Computed values

Compound; Symmetry; Case; Theory; Distance from W to Sb (the 4 nearest Sb) [Å]; Stretching force constant between W and Sb (the 4 nearest Sb) [eV/Å²]
zinc-blende GaSb; F-43m; W on Ga's site, charge +1, 2 unpaired electrons; r2SCAN; 2.66; 8.3